An ordered substitutional alloy with Y occupying 1/2 of the Al sites in AlN (P63mc, No. 186) (wurtzite, charge-neutral AlYN2 cell, space group P3m1, Y occupying entire (0001) planes, (10-10)[-12-10] shear with all other stress components relaxed) was studied in r2SCAN meta-GGA, where its shortest Al-N distance (among the unstrained crystal's neighbours, at the highest stress) equals 1.84 Å, its longest Al-N distance (among the unstrained crystal's neighbours, at the highest stress) equals 2.25 Å, its shortest Y-N distance (among the unstrained crystal's neighbours, at the highest stress) equals 2.16 Å and its longest Y-N distance (among the unstrained crystal's neighbours, at the highest stress) equals 2.34 Å.